Compound, Symmetry, System, Theory, Remark, Result
alpha-GeTe, R3m, "C on Te's site, in the growth that favours it most", r2SCAN+rVV10 with HSE06 band edges, further charges may be stable, formation energy for E_F in the middle of the band gap 2.93 eV
Sr(NO3)2 (strontium nitrate), "Pa-3, no. 205", "(110) face, a half layer of O termination above NO2", r²SCAN, -, height of occupied surface states above the valence-band maximum (VBM) 0.64 eV; lowest empty surface level below the bottom of the conduction band 0.22 eV; tensile surface stress τ averaged over in-plane directions 0.2 N/m
CuPdSbS3, "P212121, no. 19", Pd_Cu, r2SCAN with HSE06 band edges, -, number of unpaired spins in charge state +1 0.00; number of unpaired spins in charge state 0 1; number of unpaired spins in charge state -1 0.00
Ti3Mn2RuSi3, Amm2, "(010) surface, ending in Mn over Si", r²SCAN, -, electron work function 4.3 eV